Computed values

| Compound | Space group | System | Theory | Remark | Result |
|---|---|---|---|---|---|
| α-cristobalite SiO2(101) with 4.9 single silanols per nm² | - | etch step (*NH)2(*O)SiF + HF(g) → (*NH)2SiF2 + *OH (HF breaking the Si-O back bond; NH in place of two of the site's O neighbours), 1.63 nm² cell | transition-state theory on rev-vdW-DF2//r²SCAN+rVV10 | r2SCAN+rVV10 missed its lab check on barriers | log10 of the reaction rate per free site in s⁻¹ from the gas phase at 1 Torr and 250 °C -8.0; log10 of the reaction rate per free site in s⁻¹ from the gas phase at 1 Torr and 600 °C -3.9; log10(k/s⁻¹) for barrier crossing from the adsorbed state at 25 °C -15.6; log10(k/s⁻¹) for barrier crossing from the adsorbed state at 250 °C -3.8; log10(k/s⁻¹) for barrier crossing from the adsorbed state at 600 °C 2.5 |
| wurtzite GaN | P63mc | Re on Ga's site, net spin 2 μB at charge +2 and 1 μB at charge +1 | DD-r²SCAN | - | (+2/+1) charge transition level above the VBM 2.31 eV; (+2/+1) charge transition level below the CBM 1.38 eV |
| reaction CH3CH* + O* → CH2CH* + OH* on the Mo(110) surface | - | - | RPBE//rev-vdW-DF2 | not checked against measurements | reaction energy relative to isolated adsorbed species, without coadsorbate interactions 0.55 eV |
| a single W adatom on Cu(111) | - | - | r²SCAN+rVV10 | - | nearest-neighbor Cu distance at the lowest-energy site 2.46 Å; elevation above the unadsorbed surface's outermost atom at the energetically lowest site 1.95 Å; Bader charge at the lowest-energy site 0.27 e; abs(μ_spin) on the adatom (Hirshfeld, lowest site) 3.77 μ_B |
| aqueous Ga–O bond breaking by the HF2⁻ ion in a silicate of gallium modeled as the cluster [Ga(OH)3-OSi(OH)3]⁻ | - | plus 3 explicit H2O, etchant conc. 1 M, route beginning with attachment of the incoming group to the metal | ωB97M-V/SMD//B3LYP-D4 | this method missed its lab check; continuum solvation is poor at so high a charge; includes the metal's uptake of water; the metal may hold too few waters; forms with a further bridge, which can be much lower, were left out | electronic energy of the post-reaction complex with respect to the separated reactants -69.4 kJ/mol |
| N_O in amorphous In-Ga-Zn-O (In:Ga:Zn = 1:2:1) | - | at an O site with original Ga–O bond lengths of 1.88, 1.93 and 1.98 Å | DD-PBE0 | a learned potential made the glass; not checked against measurements, and a related check on crystals missed; a single hole may be bound too weakly; one site in one model; includes a lasting rearrangement of the glass | (0/-1) charge transition level below the CBM 1.66 eV; (0/-1) charge transition level above the VBM 2.08 eV |
| a free-standing (010) film of 6 cation layers cut from polar orthorhombic (Pca21) HfO2 | - | polar axis c, with 1 × (O replaced by 2 Cl) on each face per 26 Å² cell | one-shot HSE06 on r²SCAN+rVV10 orbitals and geometries | not checked against measurements | γ_surf (mean of both faces, relative to the crystal and free HCl and H2O at 0 K) 1.15 J m⁻²; relative energy (references: monoclinic P21/c bulk, free HCl and free H2O, 0 K) 385.8 meV per cation; bulk energy of the parent phase with respect to monoclinic P21/c bulk 71.9 meV per cation; formation energy of the Cl-substituted slab from the clean slab and HCl with loss of H2O, per O replaced by 2 Cl (negative if favourable) -1.294 eV; ionization energy shift with respect to the bare film (referenced to the bulk band edge, average of both faces) 1.06 eV |
| amorphous Ta2O5 with 4.7 OH/nm² | - | reaction Mo(cht)(CO)3 → Mo(cht)(CO)2* + CO (Mo(cht)(CO)3 = tricarbonyl(cycloheptatriene)molybdenum), slab cell with a surface area of 1.27 nm² | ωB97M-V//r²SCAN+rVV10 | not checked against measurements; one patch of a glass that a learned potential made; other bonds change too; the slab has a lower form | ΔE, separated reactants → adsorbed products -0.78 eV; overall reaction energy, separated reactants to separated products -0.32 eV; energy of desorption of the volatile product 0.46 eV |
| gas-phase reaction Zr(NMe2)3(StBu) → Zr(NMe2)3 + StBu | - | - | a collision-limit estimate on ωB97M(2)//PBE0-D3(BJ) | not checked against measurements | upper bound on log10(k∞/s⁻¹) at 200 °C -22.6; upper bound on log10(k∞/s⁻¹) at 300 °C -15.2; upper bound on log10(k∞/s⁻¹) at 400 °C -10.0 |
| the gas-phase reaction SeEt2 → SeEt + Et | - | - | r²SCAN-D4//PBE0-D3(BJ) | - | bond dissociation energy at 298 K (as an enthalpy) 244.8 kJ/mol |
| a-InGaZnO (In:Ga:Zn = 1:3:2) | - | Ga atom (bonded to 4 O; 2.94 Å from the defect) at interstitial H (charge -1; as H on metal; nearest metals Zn at 1.6 Å, Ga at 1.8 Å, Zn at 2.8 Å, Zn at 2.9 Å and Ga at 2.9 Å) | HSE06 on r²SCAN geometries | such values missed their lab check; a learned potential made the glass; usually not the lowest form at this charge | ⁷¹Ga QCC (C_Q) 15.6 MHz |
| elementary step CHCHCH* → C2H2* + CH* on NiSi(111) with mixed Ni/Si termination | - | - | rev-vdW-DF2 | a much lower path may exist | carbon–carbon distance in the transition structure (bond being broken) 2.24 Å; abs(ν_imag) at the TS, rigid slab 235 cm-1; net Bader charge on the adsorbate in the activated complex -3.08 e; E_ZPE(TS) − E_ZPE(IS) -0.10 eV |
| MoI3 adsorbed on Si-terminated Mo3Si(110) | - | - | detailed balance with unit sticking on r²SCAN+rVV10//rev-vdW-DF2 | the same calculation in rev-vdW-DF2 missed its lab check on binding energies | lg(k_des/s⁻¹) at T = 200 °C -33.6; lg(k_des/s⁻¹) at T = 300 °C -24.5; lg(k_des/s⁻¹) at T = 400 °C -18.2 |
| low-density a-InGaZnO4 model with ρ = 4.75 g·cm⁻³ | - | O atom (bonded to 1 In, 1 Ga and 1 Zn at 1.81 to 2.14 Å), sample 4, generated by quenching, no defect introduced | LAK on r²SCAN geometries | such values missed their lab check; a learned potential made the glass | ¹⁷O quadrupolar coupling constant C_Q 5.13 MHz |
| HCHO(ads) → HCO(ads) + H(ads) on the Rh(211) surface | - | - | RPBE//rev-vdW-DF2 | not checked against measurements | reaction energy relative to isolated adsorbed species, without coadsorbate interactions -0.07 eV |
| tBuOH adsorbed on Ir(111), with a quarter layer of O in fcc hollows (2×2) | - | adsorbed as the whole molecule, 0.98 per square nanometre | r²SCAN+rVV10 | - | shortest bond from adsorbate O to surface Ir 2.22 Å; shortest O-H···O hydrogen bond length, from the adsorbate's H to the acceptor 2.03 Å; largest Δr(C–O) upon adsorption 0.047 Å; largest change in C-C bond length on adsorption -0.014 Å; largest Δr(O–H) upon adsorption 0.010 Å |
| F_O defect in a-In-Zn-O (In/Zn = 1/1) | - | O site, original bond lengths Zn–O 1.95 Å, In–O 2.07 Å, Zn–O 2.08 Å, In–O 2.14 Å | r2SCAN meta-GGA | a learned potential made the glass; not checked against measurements; one site in one model | O-vacancy filling reaction energy vs. ½F2 (q_empty = 0, q_filled = +1, E_F at CBM, favorable below zero) -4.83 eV; O-vacancy filling reaction energy vs. ½F2 (q_empty = +2, q_filled = +1, E_F at CBM, favorable below zero) -4.48 eV |
| a-InGaZnO (In:Ga:Zn = 4:2:3) | - | In atom (neighbours O at 2.06, 2.14, 2.20 and 2.21 Å; nearest metal Ga at 2.97 Å; 1.89 Å from the defect) with the most spin in its sphere at an O vacancy (charge +1; the missing O was bonded to 1 In and 2 Ga; nearest metals Ga at 1.8 Å, In at 1.9 Å, Ga at 2.9 Å, In at 3.0 Å and Zn at 3.3 Å) | LAK on r²SCAN geometries | a learned potential made the glass; this form is never the stable one in HSE06 | l = 0 component of the spin population in the atom's PAW augmentation sphere 0.096 electrons; p-electron spin moment of the atom within its PAW sphere 0.081 electrons; d spin density integrated over the atom's PAW sphere 0.004 electrons |
| DB_Si (Si2O back-bond configuration) with added H near the HfO2/Si(001) interface | - | top interface HfO2/Si(001), no. 1, 0.5 Å on the Si side | HSE06 hybrid DFT | one site in one model; a lower structure may be missing; this method missed its lab check | E_b (positive if bound) vs. H_i at a depth of 7.9 Å in Si, at E_F = E_v(Si) 1.87 eV; BE vs. interstitial H at depth 7.9 Å in Si (E_F at Si midgap, positive = bound) 2.73 eV; BE vs. interstitial H at depth 7.9 Å in Si (E_F at Si CB edge, positive = bound) 2.55 eV |
| hydroxylated monoclinic ZrO2(-111) surface (4.5 bridging OH/nm²) | - | N atom (in C6H4N3; bonded to 2 N, and to Zr of the surface) of reacted benzotriazole (split into C6H4N3 (on Zr) and H (on O)), surface concentration Γ = 0.75 nm⁻² | HSE06 ΔSCF on r²SCAN+rVV10 geometries | its lab check passed, but had no case like this; other products may be lower | N 1s XPS binding energy referred to the vacuum level of the surface before adsorption and calibrated to a single measured peak 405.16 eV |
| LiPd | P-6m2 | - | r²SCAN with spin–orbit coupling + Boltzmann transport | the same calculation in r2SCAN missed its lab check | ρ_ph along the a axis at 673 K 5.51 μΩ·cm; ρ_ph along the c axis at 673 K 23.3 μΩ·cm; orientationally averaged phonon-limited resistivity at 673 K 7.39 μΩ·cm |
| Si2CN4 | Aea2, orthorhombic | B incorporated on the Si sublattice | r²SCAN with HSE06 band edges + a polaron self-interaction correction | this method missed its lab check on levels | zero-phonon line for electron capture in charge state 0 4.00 eV; relaxation energy E_rel (electron capture, initial charge 0) 0.80 eV; avg. phonon energy (e⁻ capture at q = 0) 102 meV; lower bound on the Huang–Rhys factor S for electron capture in charge state 0 7.8; classical barrier for nonradiative electron capture in the 0 charge state 3.18 eV; PL band width W(300 K) for electron capture by the 0 state 0.69 eV |
| B2(a) → 2 B(a) over Ru(10-15) | - | - | optB88-vdW//rev-vdW-DF2 | not checked against measurements | reaction energy relative to isolated adsorbed species, without coadsorbate interactions -0.78 eV |
| Mn_5 on clean AlN(10-10) | - | minimum-energy configuration found, non-reacted with the surface | DFT (PBEsol) | the same calculation in r2SCAN+rVV10 missed its lab check | energy gain per atom on clustering of isolated adatoms (positive if clustering is favourable) 0.76 eV; energy cost of splitting off one atom as an isolated adatom 1.40 eV; cluster binding energy per atom with respect to atoms in vacuum (> 0 if bound) 3.11 eV; fragmentation energy, N → 3 + 2 atoms, both fragments adsorbed 1.47 eV |